bcc tantalum (110) on a zinc-blende aluminum antimonide (110) substrate
functional: r2SCAN+rVV10 with HSE06 band edges
remark: this method failed a lab check: a barrier's change between two metals on one substrate
Schottky barrier height for electrons: 0.80 eV
Schottky barrier height for holes: 0.76 eV

interface of La0.5Y0.5Al0.5Sc0.5O3 with KNb0.5Ta0.5O3, strained to SrTiO3 (001)
functional: a dielectric-dependent hybrid + SOC
remark: this method failed a lab check: barrier for electrons
Ec(second layer) - Ec(first layer): -3.303 eV

zircon-type hafnium silicate (101) on orthorhombic calcium bromide (010)
functional: r2SCAN+rVV10
work of separation: 1.28 J/m²
shortest interfacial contact distance: 2.33 Å
interface dipole potential step ΔV: -1.87 eV

barium monosilicide/β-Ga2O3 (001) Schottky contact
functional: r2SCAN with HSE06 band edges
remark: this method failed its lab check
Schottky barrier height for electrons: -0.04 eV
Schottky barrier height for holes: 4.23 eV

amorphous SiO2/largely crystalline HfO2 with an oxide layer whose cations are 50% Sm and 50% V
functional: r2SCAN with HSE06's opening
remark: a learned potential made the glass; 4f levels left out
calculated bandgap (slab calculation): 3.288 eV

iridium (100) contact to monolayer gallium selenide
functional: r2SCAN+rVV10 with HSE06 band edges
remark: this method failed a lab check: a barrier's change between two contacts, against spectra
Schottky barrier height for electrons: 1.065 eV
Schottky barrier height for holes: 1.923 eV

rhenium/beryllium telluride (001) Schottky contact
functional: DFT (r2SCAN)
γ_int: 1.97 J/m²

F-43m CdS(100) on I-42d CdGeAs2(100), fit 3
functional: r2SCAN+rVV10 with dielectric-dependent hybrid r2SCAN band edges
remark: not checked against measurements
Ev(film) - Ev(substrate): -2.01 eV
Ec(film) - Ec(substrate): 0.14 eV

2L-NiCl2
functional: r2SCAN+rVV10
remark: this method failed a lab check: normal stiffness
perpendicular interlayer spring constant per unit area (k⊥): 51.2 GPa/nm

Fm-3m PtSn2(111) on R3m InSe(0001)
functional: r2SCAN+rVV10
shortest interfacial contact distance: 3.11 Å
interface dipole potential step ΔV: -0.13 eV

trinickel silicide/silicon (111) Schottky contact, with C segregation
functional: DFT (r2SCAN)
γ_int: 0.81 J/m²

orthorhombic AlGaN2 (010) on bcc tungsten (100)
functional: r2SCAN+rVV10
remark: an idealized interface; this method failed its lab check
frozen-ion A/C of the interface: -0.7 m²/F
added EOT (electronic response only): -0.2 Å